First-principles data

Compound  Space group  System  Functional  Remark  Result
Hf2Nb2CN  P3m1, #156  -  OFR2  -  density of states N(E) averaged over approximately EF ± 0.2 eV 0.626 states/eV per atom
Ta2Ge  I4/mmm, #139  on the lattice of Ta2Sn  AM05  -  density of states N(E) averaged over approximately EF ± 0.2 eV 0.486 states/eV per atom; mean Fermi velocity ⟨vF⟩ 5.093 10⁵ m/s
YAu3B2  P6/mmm, #191  -  vdW-DF2  -  density of states N(E) averaged over approximately EF ± 0.2 eV 0.579 states/eV per atom
Hf4FeIr3  I4/mmm, #139  -  DFT-PBEsol  -  density of states N(E) averaged over approximately EF ± 0.2 eV 0.708 states/eV per atom; spin polarization ratio near the Fermi energy 8.29 %; elastic modulus C11 263.6 GPa; elastic modulus C12 127.7 GPa; elastic modulus C13 200.0 GPa; elastic modulus C33 205.2 GPa
LaFeSi3  I4mm  -  DFT-r2SCAN  -  density of states N(E) averaged over approximately EF ± 0.2 eV 0.441 states/eV per atom
CoCu  P-3m1, #164  -  rSCAN  -  density of states N(E) averaged over approximately EF ± 0.2 eV 0.570 states/eV per atom; spin polarization ratio near the Fermi energy -54.99 %; maximum local spin moment 1.946 μ_B
trigonal barium silicide  P-3m1, #164  +1.6% uniaxial strain along [11-20]  vdW-DF3-opt1  -  density of states N(E) averaged over approximately EF ± 0.2 eV 0.330 states/eV per atom; mean Fermi velocity ⟨vF⟩ 5.600 10⁵ m/s
Re3S5Se  P3m1, #156  -  r2SCAN+D3(BJ)  -  density of states N(E) averaged over approximately EF ± 0.2 eV 0.876 states/eV per atom
LaCuAl  P-6m2  on the lattice of LaPdAl  rev-vdW-DF2  -  density of states N(E) averaged over approximately EF ± 0.2 eV 1.200 states/eV per atom; mean Fermi velocity ⟨vF⟩ 2.734 10⁵ m/s
Ti2Ag5  I4/mmm, #139  +1.5% uniaxial strain along [100]  BEEF-vdW  -  density of states N(E) averaged over approximately EF ± 0.2 eV 0.459 states/eV per atom
cubic perovskite SrNbO3  Pm-3m  +0.8% biaxial strain in the (111) plane  DFT-r2SCAN  -  density of states N(E) averaged over approximately EF ± 0.2 eV 0.243 states/eV per atom; strain energy 1.310 meV atom⁻¹; half-trace of the in-plane stress tensor (compression negative) 2.159 GPa
Lu3Ru2Al  P4/mmm, #123  -2.4% biaxial strain in the (001) plane  mBEEF  -  density of states N(E) averaged over approximately EF ± 0.2 eV 0.506 states/eV per atom
Nb2CoAl3  R-3m, #166  -  DFT-PBEsol  -  density of states N(E) averaged over approximately EF ± 0.2 eV 0.800 states/eV per atom
La4Ag2PbGa  R-3m, #166  -  DFT-r2SCAN  -  density of states N(E) averaged over approximately EF ± 0.2 eV 0.991 states/eV per atom
AlB2-type titanium diboride  -  +3.6% uniaxial strain along [11-20], other dimensions held  rSCAN  -  density of states N(E) averaged over approximately EF ± 0.2 eV 0.133 states/eV per atom
Ni2Co3In3  P-62m  on the lattice of Pd2Co3In3  optPBE-vdW  -  density of states N(E) averaged over approximately EF ± 0.2 eV 1.177 states/eV per atom; spin polarization ratio near the Fermi energy -63.76 %; maximum local spin moment 1.471 μ_B
Mn3Pt5  P4/mmm, #123  -  r2SCAN+rVV10  not the ground state  density of states N(E) averaged over approximately EF ± 0.2 eV 0.483 states/eV per atom; spin polarization ratio near the Fermi energy 22.49 %; maximum local spin moment 4.104 μ_B
PtAuF4  C2/m  -  DFT (LDA)  -  density of states N(E) averaged over approximately EF ± 0.2 eV 0.703 states/eV per atom
D0a MoNi3  -  -1.2% biaxial strain in the (010) plane  DFT-PBEsol  -  density of states N(E) averaged over approximately EF ± 0.2 eV 0.866 states/eV per atom; strain energy 5.309 meV atom⁻¹; half-trace of the in-plane stress tensor (compression negative) -5.863 GPa
Zr4CoPdP2  Pm, #6  -  optB88-vdW  -  density of states N(E) averaged over approximately EF ± 0.2 eV 0.720 states/eV per atom
WAu5  P-62m, #189  +2.4% biaxial strain in the (0001) plane  MN12-L  -  density of states N(E) averaged over approximately EF ± 0.2 eV 0.524 states/eV per atom
trichromium silicide  Fm-3m, #225  -  r2SCAN+SOC  doubtful  density of states N(E) averaged over approximately EF ± 0.2 eV 0.678 states/eV per atom; maximum local spin moment 2.239 μ_B; maximum absolute site-resolved orbital moment m_orb 0.014 μ_B
TlFeSe2  C2/m, #12  -  DFT-PBEsol  not the ground state; doubtful  density of states N(E) averaged over approximately EF ± 0.2 eV 0.600 states/eV per atom
MgSc2SnO  P4/mmm  -  DFT-PBEsol  -  density of states N(E) averaged over approximately EF ± 0.2 eV 0.631 states/eV per atom
Co5Ru4  I4/mmm, #139  -  MS-B86bl  -  density of states N(E) averaged over approximately EF ± 0.2 eV 1.066 states/eV per atom; spin polarization ratio near the Fermi energy 2.65 %; maximum local spin moment 1.836 μ_B
In2Cu3SnSb3  Cm  +3% uniaxial strain along [010]  TASK  doubtful  density of states N(E) averaged over approximately EF ± 0.2 eV 0.399 states/eV per atom
Zr2ScRu3  Immm, #71  -  OFR2  -  density of states N(E) averaged over approximately EF ± 0.2 eV 0.677 states/eV per atom
Ru3Co3Pt2Ni2  P4mm, #99  -  DFT-r2SCAN  -  density of states N(E) averaged over approximately EF ± 0.2 eV 1.145 states/eV per atom; spin polarization ratio near the Fermi energy -22.22 %; maximum local spin moment 1.777 μ_B
LaCo2GeSb  P4/nmm  on the lattice of LaAg2GeSb  DFT-r2SCAN  doubtful  density of states N(E) averaged over approximately EF ± 0.2 eV 0.525 states/eV per atom; spin polarization ratio near the Fermi energy -60.97 %
TaTi3P2  I4mm  -  r2SCAN+SOC  doubtful: the average over energy may be far from the value at the Fermi level itself, and can even change the other way  density of states N(E) averaged over approximately EF ± 0.2 eV 0.536 states/eV per atom
RuCo  Pmma, #51  -  LAK  -  density of states N(E) averaged over approximately EF ± 0.2 eV 1.118 states/eV per atom; mean Fermi velocity ⟨vF⟩ 2.998 10⁵ m/s; spin polarization ratio near the Fermi energy -1.27 %; maximum local spin moment 1.814 μ_B
GeSiC  Ima2, #46  at 3 GPa  r2SCAN+D3(BJ)  -  density of states N(E) averaged over approximately EF ± 0.2 eV 0.353 states/eV per atom